Computed values

Formula	Space group	Theory	Remark	Result
orthorhombic HgCoMn$_2$Se$_4$	Pmn2$_1$	r²SCAN	-	calculated least direct gap 1.08 eV
tetragonal Na$_2$NiP	P4/nmm	r²SCAN	-	bulk modulus 18 GPa
hexagonal TbPtBi	P6$_3$mc	r²SCAN	4f moments left out	net moment 0.00 μB/atom
rhombohedral V$_2$MoN$_3$	R$\bar{3}$m	GGA-PBE	-	bulk modulus 337 GPa